formula  system  theory  remark  C_Q(¹¹⁵In) [MHz]
amorphous InGaZnO4  In atom (bonded to 6 O; 3.89 Å from the defect) at interstitial H (charge -1; as a hydroxyl; nearest metals In at 2.5 Å, In at 2.5 Å, In at 2.6 Å, Zn at 2.9 Å and Ga at 3.1 Å)  LAK on r2SCAN geometries  such values missed their lab check, which had only other elements; a learned potential made the glass; metals trap two of the electrons, and in HSE06 such forms are almost never as stable as charge +1; includes a lasting rearrangement of the glass  -151